Calculated properties

We ran CCSD(T)//ωB97X-D3(BJ) on the gas-phase reaction WF6 + Si(NH2)3 → WF5 + SiF(NH2)3 (second reactant: a molecular model of a K centre, which is a threefold Si with an unpaired electron; surface modeled: silicon nitride) (remark: not checked against measurements; the pair has a much lower bound form, so the molecule may stay on the site instead; strong spin-orbit coupling is left out) and found that its ΔrH(298 K) is -194.9 kJ/mol.

When a defect pair of the hydrogen interstitial and a germanium substitutional on silicon in beta-Si₃N₄ (0 charge state, S = 1/2, symmetry close to Cs) is calculated with DD-PBE0 on HSE06 geometries (remark: this charge is never the stable one), the total spin population on the Ge atoms is 0.52 electrons, the total spin population on the H atoms is 0.00 electrons, the total spin population on the N atoms is 0.46 electrons and the total spin population on the Si atoms is 0.02 electrons.

When the aqueous cleavage of the B-O bond of [B(OH)3-OSiH3]⁻ (a cluster model of borosilicate glass) by water (helped by H3PO4) (3 further explicit waters, etchant at 1 mol/L, dissociative path) is calculated with PBE0-D3(BJ)/SMD//B3LYP-D4 (remark: this method missed its lab check; the change with temperature is unreliable), the log10 of the reaction rate per bond in 1/s from the Eyring equation at 80 °C with 1 M etchant is 5.7 and the log10 of the reaction rate per bond in 1/s from the Eyring equation at 160 °C with 1 M etchant is 6.9.

We ran PBEsol on r²SCAN+rVV10 geometries on rutile TiO₂ with 2 Ti replaced by Ga and 1 oxygen vacancy in a supercell of 8 formula units (most stable configuration found, (110)-oriented film, 0% in-plane biaxial strain, Cm symmetry, axes of the ideal rutile cell, a ≤ b) (remark: not checked against measurements; for one orientation of the dopants) and found that its mean Born effective charge Z*aa of O is -2.75 e, its mean oxygen dynamical effective charge along the b axis is -2.75 e and its site-averaged BEC of O along c is -3.19 e.

When the reaction SiN(CH3)2* → N(CH3)2* + Si* on Si-terminated hexagonal MoSi2(10-11) is calculated with harmonic transition-state theory on RPBE//rev-vdW-DF2, the log₁₀ of the forward rate constant kf (s⁻¹) at 200 °C is 2.1, the log₁₀ of the forward rate constant kf (s⁻¹) at 300 °C is 3.8, the log₁₀ of the forward rate constant kf (s⁻¹) at 400 °C is 5.0 and the log10 of the reverse rate constant in s⁻¹ at 300 °C, per site at unit coverages is 6.5.

When a single W adatom on Ru(0001) with Ni in a quarter of its top layer is calculated with PBEsol (remark: the same calculation in r2SCAN+rVV10 missed its lab check on metal adatoms; the added element's arrangement is assumed), the energy change on adsorbing an isolated atom on the surface (negative if bound) is -7.703 eV.

When thermal ALD of Ni2Si on Ni-terminated δ-Ni2Si(100) (axes b < a < c) from Ni(iPr-dad)2, then SiCl4, then H2 (doses: 10 Pa for 2 s then 100 Pa for 10 s then 100 Pa for 10 s, with 5 s purges, iPr-dad: 1,4-diisopropyl-1,4-diazabutadiene) is calculated with a mean-field microkinetic model on rev-vdW-DF2 (worse than guessing on published processes) (remark: this model missed its lab check; growth from the precursor alone may be false; the model has no sink for the precursor's carbon, so any that stays limits growth; the precursor may go on decomposing, so the real window may end far lower; the film may be impure; a dose's limit may be the assumed depth at some temperatures), the minimum ALD-window substrate temperature (50–400 °C scanned) is 300 °C.

We ran r²SCAN+rVV10 on a substrate-free ZrO₂ film with a thickness of 7 cation layers, cut parallel to the (100) plane of the polar Pca21 crystal (bulk polarization along c, pristine surfaces) (remark: not checked against measurements) and found that its average cation Bader charge in cation layer 1 from the surface (averaged over both surfaces) is 2.60 e, its average cation Bader charge in cation layer 2 from the surface (averaged over both surfaces) is 2.67 e, its average cation Bader charge in cation layer 3 from the surface (averaged over both surfaces) is 2.68 e and its average cation Bader charge in cation layer 4 from the surface (averaged over both surfaces) is 2.68 e.

When wurtzite GaN co-doped with Zn (16.7% of cation sites) and Ge (16.7% of cation sites) (fully relaxed, single Ga₃₂Zn₈Ge₈N₄₈ SQS) is calculated with r²SCAN+rVV10, the volumetric mass density is 6.106 g/cm3, the ω_eff,⊥ of the polar phonons (⊥ c) is 533 cm-1 and the effective polar phonon frequency parallel to c is 517 cm-1.

When O-site-doped ZnO (P63mc, [Br]/([Br]+[O]) = 2.78%, N_Br = 1.2×10²¹ cm⁻³) (neutral dopants in a periodic supercell, undoped r2SCAN lattice parameters, without SOC) is calculated with r2SCAN (remark: the same calculation in HSE06 missed its lab check), the Fermi energy measured from the top of the valence band is 2.452 eV, the increase in the optical gap ΔEg,opt is 1.357 eV, the electron Drude effective mass is 0.469 m_e and the unscreened plasma frequency is 1.86 eV.

When the reaction RhBr(CO)₂⁺(g) → RhBr(CO)(g) + CO⁺(g) is calculated with ωB97M-V//ωB97X-D3(BJ) (remark: not checked against measurements), the ΔE_diss(0 K) is 6.81 eV.

When an In atom (bonded to 5 O at 2.02 to 2.55 Å) in amorphous form of InGaZnO₄ (pristine structure from quench run 3) is calculated with r2SCAN (remark: such values missed their lab check, which had only other elements; a learned potential made the glass), the ¹¹⁵In quadrupolar coupling constant C_Q is -122 MHz and the quadrupolar asymmetry is 0.50.